At the DD-PBE0 on HSE06 geometries level, a substitutional Mn impurity at the Ga site complexed with a substitutional Ca impurity at the Ga site (Mn_Ga–Ca_Ga) in gallium mononitride (GaN) (charge 0, spin 3/2, about Cs symmetry, nucleus: Ga with 4 N at 1.94 to 1.97 Å, 3.14 Å from the atom with the most spin, mean of 2 alike) (remark: the isotropic part lacks core polarization) shows a gallium-69 contact hyperfine constant of 13.3 MHz and an axial hyperfine coupling constant b of ⁶⁹Ga (with A∥ = a + 2b) of 0.85 MHz. At the DFT-PBEsol level, the Ti adatom on Si-terminated C49 TiSi2(110) (top atoms shifted to the lowest form found in the cut's own cell) (remark: the same calculation in r2SCAN missed its lab check on pure metals' adatoms; its lowest form is Si vacancy plus Ti on Si's site plus 2 × Si adatom; a lower path may exist; a lower form of the defect may exist; may not be converged with the cell's size; may include the magnetism of the slab's underside; uses lower magnetic states in which it wasn't relaxed; this form of the face wouldn't be stable in equilibrium) shows a barrier height for diffusion across [001] (lowest metastable state on the path taken as zero) of 2.34 eV and a transition-state energy relative to the unreconstructed defect for migration perpendicular to [001] of 2.06 eV. According to HSE06-D3(BJ) on r2SCAN+rVV10 geometries, a two-layer stack of CdI2-type ZnBr2 atop ZrSe2 in antiparallel AbC BaC order (anion positions in capital letters, lowest plane first, strained to remove the lattice mismatch) (remark: not checked against measurements; sensitive to the layer spacing, which this method didn't relax) has a total energy relative to the AbC AcB stacking of 12.66 meV per unit cell. According to HSE06 on r2SCAN geometries, an O atom (bonded to 1 In, 2 Ga and 1 Zn; 3.22 Å from the defect) at interstitial H (charge -1; as H on metal; nearest metals Ga at 1.6 Å, Ga at 2.7 Å, Ga at 2.9 Å, Zn at 3.2 Å and Zn at 3.4 Å) in amorphous 1:2:1 indium-gallium-zinc oxide (remark: such values missed their lab check; a learned potential made the glass; usually not the lowest form at this charge) has an oxygen-17 quadrupolar coupling C_Q of 1.91 MHz. According to DFT-r2SCAN, interstitial H near SiO2 on Si-strained Si0.75Ge0.25(001) (5.4 Å into the amorphous SiO2 from interface 1, bonded to 1 O at charge +1, bonded to 1 Si at charge -1, Fermi level at the VBM of Si0.75Ge0.25, against H2 molecules) (remark: one site in one model; its depth differs with its charge; not checked against measurements) has a formation energy, charge state +1 of 1.76 eV. At the HSE06 on r2SCAN geometries level, an O atom (bonded to 3 In; 2.86 Å from the defect) at an O vacancy (charge +2; the missing O was bonded to 2 In and 1 Ga; nearest metals Ga at 2.0 Å, In at 2.2 Å, In at 2.6 Å, In at 3.0 Å and Ga at 3.4 Å) in a-In-Ga-O (cation ratio In:Ga = 2:1) (remark: such values missed their lab check; a learned potential made the glass) shows an oxygen-17 quadrupolar coupling C_Q of 4.00 MHz. At the DD-r2SCAN level, a H interstitial defect complexed with a substitutional Sn impurity at the Si site (H_i–Sn_Si) in low quartz (silicon(IV) oxide) (total spin moment of 1 μB in the 0 charge state and 0 μB in the -1 charge state) (remark: it has rearranged away from the named sites; such values missed their lab check) shows a photon energy of vertical emission on electron capture at charge 0, if radiative of 2.41 eV, a vertical photoionisation energy for electron release from charge state -1 of 5.93 eV, an E_em^vert (h⁺ capture, initial q = -1) of 4.65 eV and a vertical photoionization energy for hole emission from charge state 0 of 8.17 eV. According to binary-encounter-Bethe (BEB) theory on Hartree-Fock orbitals with an ωB97M-V threshold, gaseous Ga(CF3)3 (name: tris(trifluoromethyl)gallium) (remark: this method missed its lab check; its ionization threshold is unsure) has a maximum total EI cross section of 14.6 Å².